Calculated properties

Within r2SCAN, RhAl (CsCl prototype), Σ3 (112)[1-10] symmetric tilt grain boundary, Cl on Al site (solute replacing Al at 1.3 Å from the GB plane, coverage of 1 atom per 0.87 nm²) (remark: not checked against measurements) is found to have an energy change on moving the solute from a substitutional site in bulk RhAl to the segregation site of -1.05 eV.